DFT results

A Si$_{As}$ center in rhombohedral Ga$_{4}$P$_{3}$As (R-3m) (1 of 4 replaced) was studied in GGA-PBE, where its cell parameter a equals 7.841 Å, its lattice parameter c equals 19.52 Å, its average bond length at the dopant site (4 nearest neighbors) equals 2.386 Å and its per-atom volume change ΔV/V$_{0}$ equals -0.451 %.

Within PBE+D3(BJ), ZrTi2SnTe8 (P2/m) (remark: without LO-TO splitting) is found to have a highest-frequency Γ mode without LO–TO splitting of 237 1/cm.

Within r²SCAN+D3(BJ), a neutral N$_{i}$ center in fcc Mg (27-atom supercell) is found to have a near-Fermi-level density of states (DOS, window half-width ≈ 0.4 eV) of 0.421 states/eV per atom.

BaSrAlNbO6 (I4/mmm) was studied in rSCAN (remark: doubtful), where its hole conductivity effective mass (directional harmonic mean) equals 1.451 m₀.

An isolated sheet of PtSe$_{2}$ was studied in optB88-vdW, where its conduction band minimum below the vacuum level equals 4.56 eV.

Within PBE+D3(BJ), a neutral Ga-on-Se antisite (site 1 of 2) in Ga4TeSe2S (P3m1) (32-atom cell) is found to have a mean radial displacement of the defect's first coordination shell (positive outward) of 0.105 Å and a max. displacement of host atoms of 0.138 Å.

Within HSE, a sheet of GaN is found to have a calculated E$_{gap}$ of 3.41 eV.

The (111) face of cubic C (Fd-3m) (14.4 Å thick hydrogen-passivated film) was studied in MS2, where its ionisation energy equals 3.74 eV.

The (001) face of tetragonal CdHf$_{2}$ (I4/mmm) (t$_{film}$ = 6.9 Å) was studied in GGA-PBE, where its near-Fermi-level density of states (DOS, window half-width ≈ 0.2 eV) equals 2.054 states/eV per atom.

Within PET-MAD-S 1.6+D3(BJ) (machine-learned potential), monoclinic In$_{3}$AlSc$_{2}$N$_{6}$ (Cm) is found to have a G$_{Hill}$ of 57.68 GPa, an E$_{VRH}$ of 153.4 GPa, a highest Gamma-point phonon wavenumber of the calculated cell of 650.3 1/cm, an energy of mixing ΔE$_{mix}$ (reference states: ScInN$_{2}$ and AlInN$_{2}$, both in space group R3m) of 1.227 meV/atom, a Poisson's ratio from the Hill-averaged bulk and shear moduli of 0.330 and a longitudinal sound speed in the polycrystalline material of 6.530 km/s.

The (100) face of orthorhombic Ru$_{2}$TiTa (Pmma) (t$_{film}$ = 4.4 Å) was studied in GGA-PBEsol, where its average nearest-neighbor distance ⟨d$_{NN}$⟩ equals 2.522 Å, its slab thickness d between the centres of the outermost atoms equals 2.131 Å and its minimum interatomic distance equals 2.511 Å.

Within GGA-PBEsol, a neutral V$_{Si}$ center in orthorhombic SiC (Imm2) (biaxially strained by -3% in the (110) plane, cell of 32 atoms) (remark: doubtful) is found to have a total spin moment per cell of 2.001 μB.